SOGGA run on Cu2Ag2Co3 [C2/m, #12] finished: net moment = 0.68 μB/atom
DFT-PBEsol run on AlAgPtRu [F-43m, #216] finished: net moment = 0.18 μB/atom
DFT-r2SCAN run on Mg7MnO8 [P4/mmm], +1% uniaxial strain along [110], other dimensions held finished: net moment = 0.31 μB/atom
vdW-DF-cx run on infinite-layer NiLaO2, 15 GPa finished: net moment = 0.00 μB/atom
DFT-r2SCAN run on HfGaCr3Se8 [R3m, #160], uud state finished: net moment = 0.23 μB/atom
r2SCAN+rVV10 run on CdCl2-type cobalt chloride [R-3m, #166] finished: net moment = 1.00 μB/atom
DFT-r2SCAN run on Pd5Ni [C2/m, #12], at the lattice parameters of PtPd5 finished: net moment = 0.48 μB/atom
DFT-PBEsol run on Ir3Co3Mo4 [P3m1, #156] finished: net moment = 0.31 μB/atom
DFT-r2SCAN run on Sn2FeBa3O9 [P-3m1, #164], uniaxial [11-20] strain of -1.6% finished: net moment = 0.27 μB/atom
DFT-HSE06 run on MnTe2 [Cmce] finished: net moment = 1.05 μB/atom
BLYP run on Ni2Pt3Co2 [I4mm, #107] finished: net moment = 0.81 μB/atom
DFT-PBEsol run on NpH2 [Fm-3m], +0.8% biaxial strain in the (001) plane (remark: not the ground state) finished: net moment = 1.28 μB/atom
TM run on VHf3N [Pm-3m, #221], at the lattice parameters of Hf3TaN finished: net moment = 0.00 μB/atom
DFT-r2SCAN run on BiOsCa2O6 [R-3, #148], -3% biaxial strain in (0001), no Poisson relaxation finished: net moment = 0.30 μB/atom
DFT-r2SCAN run on Fe6Si [R-3m, #166], 5 GPa finished: net moment = 1.96 μB/atom
DFT-HSE06 run on Sc2Ni9Ga [P4/mmm], -1.2% biaxial strain in the (001) plane (remark: doubtful: the cells may be in different spin or electronic states, so their differences needn't come from the stated change) finished: net moment = 0.25 μB/atom
DFT-HSE06 run on FeAgClBr3 [P1, #1] finished: net moment = 0.00 μB/atom
DFT-PBEsol run on Au8Mo [I4/mmm, #139], at the lattice parameters of MoIr8 finished: net moment = 0.11 μB/atom
SCAN+rVV10 run on CoIrScGe [F-43m, #216], 10 GPa finished: net moment = 0.26 μB/atom
BEEF-vdW run on Sn4ZnMn3La2 [P-4m2, #115], at the lattice parameters of La2Mn3ZnGe4 finished: net moment = 0.70 μB/atom
DFT-r2SCAN run on Ag3Mn [I4/mmm, #139] (remark: not the ground state) finished: net moment = 1.14 μB/atom
DFT-PBEsol run on Al2Ir2Fe2CrTi [P-4m2, #115] (remark: not the ground state) finished: net moment = 0.25 μB/atom
DFT-PBEsol run on DyMg3 [Fm-3m, #225] (remark: not the ground state) finished: net moment = 1.17 μB/atom
DFT-r2SCAN run on AlRhCa2O6 [C2/m, #12] finished: net moment = 0.20 μB/atom